Computed values

* monoclinic HfTaSeTe₃ [Pm], +2% (001) biaxial strain: HISS calculated VBM–CBM gap 0.00 eV
* LiBSe2 [I-42d]: HSE06 hybrid DFT calculated VBM–CBM gap 2.84 eV
* Nb7Cr [I4/mmm]: DFT (PBEsol) calculated VBM–CBM gap 0.00 eV
* tetragonal Mg₂Hg₂ZnTe₅ [I4̄m2], +2% (001) biaxial strain: AM05 calculated VBM–CBM gap 0.51 eV
* trigonal ReWS₃Se [P3m1]: LAK calculated VBM–CBM gap 0.00 eV
* IrSBr [Pmmn]: HSE06+D3(BJ) calculated VBM–CBM gap 1.14 eV
* tetragonal Sr₅Bi₂OTe [P4/mmm], under an applied pressure of 1.5 GPa: HSE06 hybrid DFT calculated VBM–CBM gap 1.35 eV
* tetragonal ordered In₀.₅Ga₀.₅Se [P4/mmm]: HISS calculated VBM–CBM gap 0.00 eV
* RbTaF6 [R-3m]: AM05 calculated VBM–CBM gap 6.54 eV
* orthorhombic TaNb₂VN₄ [Pmm2], +3% equibiaxial strain in (001), other strain components zero: r2SCAN meta-GGA calculated VBM–CBM gap 0.00 eV
* orthorhombic LaGd₅IrSe₂ [Amm2]: r2SCAN meta-GGA calculated VBM–CBM gap 0.00 eV
* triclinic BaNa₂GeSSe₃ [P1]: r2SCANh calculated VBM–CBM gap 2.82 eV
* tetragonal Ti₅W₄Ir [P4/mmm]: HSE06 hybrid DFT calculated VBM–CBM gap 0.00 eV
* cubic MnNi₇ [Fm3̄m]: HSE06 hybrid DFT calculated VBM–CBM gap 0.00 eV
* KAsHf2O6 [Amm2], at 9 GPa: PBE0@PBE calculated VBM–CBM gap 5.87 eV
* monoclinic zirconium germanate [Cm], using the TiGeO₄ cell parameters: LAK calculated VBM–CBM gap 4.25 eV
* tetragonal U₂RhTl₈ [P4/mmm]: OFR2 calculated VBM–CBM gap 0.00 eV
* tetragonal carbon diselenide [P4₂/mnm]: TASK calculated VBM–CBM gap 3.27 eV
* monoclinic BaSrGeAs₂ [P2₁], +1.5% (001) biaxial strain: DFT-LDA calculated VBM–CBM gap 0.58 eV
* beta-silver gallium oxide, [001], [010] shear strain component = +3.6%: r2SCAN meta-GGA calculated VBM–CBM gap 0.61 eV [experiment: unstrained AgGaO2 (β, Pna21): band gap 2.1 eV]
* cubic Ga₄P₃N [Pm3̄m], using the Ga₄As₃N cell parameters: BEEF-vdW calculated VBM–CBM gap 0.00 eV
* tetragonal SmCoSi [P4/nmm]: mBEEF calculated VBM–CBM gap 0.00 eV
* tetragonal Ba₅Bi₂OTe [P4/mmm]: HSE06 hybrid DFT calculated VBM–CBM gap 1.00 eV
* orthorhombic PbCd₃SeTe₃ [Pmm2]: HLE17 calculated VBM–CBM gap 1.69 eV